DFT results

formula; space group; system; theory; remark; substitution energy [eV]
VMn2As; Fm-3m, no. 225; Ge_As, substituted fraction x = 1/8; DFT (r2SCAN); -; -0.31
Ba3Hf2O7; I4/mmm, no. 139; Ca_Ba (9-fold site), substituted fraction x = 1/6; SOGGA11; doubtful: it includes the strain energy of another functional's geometry; 0.07
Y3Ni6Al2; Im-3m, no. 229; Zn_Al, substituted fraction x = 1/8; r2SCAN+SOC; -; 0.57
HfSn2Pt2S10; P3m1; Ga substituting for Sn (site 1 of 2), 1 in 6; hybrid DFT (HSE06); doubtful: it includes the strain energy of another functional's geometry; 1.02
V6PtIn; Pm-3; Au substituting for Pt, 1 in 4; DFT-LDA; doubtful: it includes the strain energy of another functional's geometry; 1.47
Hf6GeAs2; P31m, no. 157; Nb_Hf (12-fold site), substituted fraction x = 1/18; rev-vdW-DF2; doubtful: it includes the strain energy of another functional's geometry; 0.48
Pt5GaP; P4/mmm, no. 123; Cd_Ga, substituted fraction x = 1/4; DFT (PBEsol); -; 0.64
Ca2IrAgC; P4/mmm, no. 123; Pb_Ag, substituted fraction x = 1/6; DFT (PBEsol); -; -0.48
Ta3WS7Se; Cm, no. 8; I_S (site 6 of 7), substituted fraction x = 1/21; DFT (r2SCAN); doubtful: it includes the strain energy of another functional's geometry; 0.62
Cu2ZnSnSe4; I-42m; Ir substituting for Sn, 1 in 4; DFT (r2SCAN); -; 2.04
BaNi2Al9; P6/mmm, no. 191; Fe_Al (2-fold site), substituted fraction x = 1/18; DFT (r2SCAN); -; 0.63
Cu2GeSe3; P31m, no. 157; Bi_Ge, substituted fraction x = 1/6; DFT (r2SCAN); -; -0.16
Nb4GeC2Sb; P-6m2; Al substituting for Ge, 1 in 4; PET-OMat-S (machine-learned potential); -; 0.34
YbCd; Pm-3m, no. 221; Sn_Cd, substituted fraction x = 1/16; MACE-MPA-0 (machine-learned potential); -; -0.65
1T-TiS2; -; Pd_Ti, substituted fraction x = 1/9; rVV10; -; 3.82
Ga3Al2BAs6; P1; Ge substituting for Al (site 1 of 2), 1 in 4; DFT (PBEsol); -; 1.39
Na2NbF6; P42/mnm; Sb substituting for Nb, 1 in 4; r2SCAN+D3(BJ)-ATM; -; 2.60
Cd2SeTe; Cm; In substituting for Cd (site 3 of 4), 1 in 16; DFT (r2SCAN); -; 0.91
MgCd2Hg2Te5; Cm, no. 8; Ga_Hg (site 1 of 2), substituted fraction x = 1/6; r2SCAN+D3(BJ)-ATM; doubtful; 0.26
Sc2WRh9; P4/mmm, no. 123; Mo_W, substituted fraction x = 1/4; DFT (r2SCAN); -; 0.14
LaNi2Ga; R-3m, no. 166; Fe_Ni, substituted fraction x = 1/16; hybrid DFT (HSE06); -; 2.52
ZrNi2Si2; I4/mmm, no. 139; Mg_Ni, substituted fraction x = 1/10; vdW-DF-cx; doubtful: it includes the strain energy of another functional's geometry; 1.81
YAu2Si2; I4/mmm, no. 139; In_Si, substituted fraction x = 1/10; DFT-LDA; doubtful: it includes the strain energy of another functional's geometry; 0.76
WRh3; P63/mmc; In substituting for Rh, 1 in 18; DFT (PBEsol); -; 1.25